* InGa5Se4S2 (Cm), atomically thin sheet, number of layers: 1: DFT (LDA) (remark: doubtful) ionization potential 6.11 eV
* In2AlP2As (100) surface (Imm2), 8.3 Å thick film: DFT-r2SCAN (remark: doubtful: it includes the strain energy of another functional's geometry) specific surface energy 0.74 J m⁻²
* Nb3AlCN3 (Pmm2): MACE-MPA-0 (machine-learned potential) atomic volume 10.7 Å3/atom
* rhombohedral MoS2, atomically thin sheet, 3L: rev-vdW-DF2 hole effective mass (harmonic mean over directions) 0.806 mₑ
* α-Bi2Pd (C2/m), (001) surface, 11.2 Å film: DFT-r2SCAN work function Φ 4.21 eV
* PbSiC2 (P3m1), point defect V_Si^{0} (site 1 of 2), 32-site supercell, all Δμ = 0 relative to the elemental phases: DFT-PBEsol E_form 6.34 eV
* Sr2N (11-20) surface (R-3m), 5.7 Å thick film: r²SCAN+D3(BJ) electronic density of states near the Fermi level (within about 0.2 eV) 0.589 states/eV per atom
* InAl2GaO6 (R3): MACE-MPA-0 (machine-learned potential) shear modulus (VRH average) 94.74 GPa, modulus of elasticity (Hill average) 244.7 GPa, C11 355.3 GPa, C12 155.9 GPa, C13 108.5 GPa, C33 312.8 GPa
* Ge3Si2C (100) surface (Imm2), 5.4 Å thick film: DFT-PBEsol specific surface energy 0.94 J m⁻²
* hexagonal Na3Sb, point defect V_Sb^{0}, 24-atom supercell: DFT-r2SCAN total spin moment per cell 1 Bohr magnetons, maximum site-projected spin moment 0.016 Bohr magnetons
* Na3AgLi4S4 (P-43m): PBE+D3(BJ) K0 42 GPa
* ReFe3, (0001)-oriented film, ~10 Å thick ({0001} of the parent hexagonal lattice), outermost Fe replaced by Ir: DFT-r2SCAN (remark: doubtful) work function Φ 5.37 eV